Computed values

(010) Pb<sub>4</sub>SnS<sub>2</sub>Se<sub>3</sub> surface (space group Cm), 4.2 Å slab / TM / E<sub>vac</sub> − E<sub>VBM</sub>: 4.62 eV